{"formula": "MoCoSi", "sg": "F-43m, no. 216", "xc": "SCAN", "remark": "doubtful", "average DOS within approximately ±0.4 eV of the Fermi level [states/eV per atom]": 0.842, "spin polarization ratio near the Fermi energy [%]": 65.72}
{"formula": "HfZrNbS₆", "sg": "P3m1, no. 156", "xc": "PBE+D3(BJ)", "average DOS within approximately ±0.4 eV of the Fermi level [states/eV per atom]": 0.269}
{"formula": "B2 NiGa", "sg": "Pm-3m", "case": "neutral Ni vacancy, 32-atom cell", "xc": "PBE", "average DOS within approximately ±0.4 eV of the Fermi level [states/eV per atom]": 0.481}
{"formula": "NbW₂MoSe₈", "sg": "Pmm2, no. 25", "case": "S-for-Se substitution (S_Se) (site 1 of 4), sublattice concentration 1/16", "xc": "GFN1-xTB (tight binding)", "average DOS within approximately ±0.4 eV of the Fermi level [states/eV per atom]": 0.375}
{"formula": "Nb₃Se₅S", "sg": "Cm, no. 8", "xc": "PBE+D3(BJ)", "remark": "doubtful", "average DOS within approximately ±0.4 eV of the Fermi level [states/eV per atom]": 0.702}
{"formula": "MoRu5", "sg": "P-6m2", "xc": "LDA (VWN)", "average DOS within approximately ±0.4 eV of the Fermi level [states/eV per atom]": 0.871}
{"formula": "Y₃AsP₂", "sg": "Immm, no. 71", "xc": "PBEsol", "average DOS within approximately ±0.4 eV of the Fermi level [states/eV per atom]": 0.133, "polarization-averaged intraband plasma energy [eV]": 2.545, "product of resistivity and electron mean free path, averaged over directions [10⁻¹⁶ Ω m²]": 53.94, "excess enthalpy over a mechanical mixture of Fm-3m YAs and Fm-3m YP [meV atom⁻¹]": 4.411}
{"formula": "Ba₂TiRuO₆", "sg": "P4/mmm, no. 123", "case": "H-for-O substitution (H_O) (next to 1 Ru and 1 Ti), dopant: H, 8.33%", "xc": "AM05", "average DOS within approximately ±0.4 eV of the Fermi level [states/eV per atom]": 0.337, "spin polarization ratio near the Fermi energy [%]": -0.22, "net spin magnetic moment per cell [μB]": 0.250, "highest spin moment of any atom [μB]": 0.059}
{"formula": "TaMo₂N₃", "sg": "Pmm2, no. 25", "case": "neutral missing N atom (v_N) (site 3 of 4), supercell size: 24 atoms", "xc": "PBE", "average DOS within approximately ±0.4 eV of the Fermi level [states/eV per atom]": 0.405}
{"formula": "SnSi₂Ge₃", "sg": "P3m1, no. 156", "xc": "LDA", "average DOS within approximately ±0.4 eV of the Fermi level [states/eV per atom]": 0.080}
{"formula": "Sr5Si2Se", "sg": "P4/mmm", "xc": "PBE", "average DOS within approximately ±0.4 eV of the Fermi level [states/eV per atom]": 0.673}
{"formula": "NbW₂S₆", "case": "Cl-for-S substitution (Cl_S) (next to 1 Nb and 2 W) in a sheet, sublattice concentration 1/30", "xc": "GFN1-xTB (tight binding)", "average DOS within approximately ±0.4 eV of the Fermi level [states/eV per atom]": 0.493}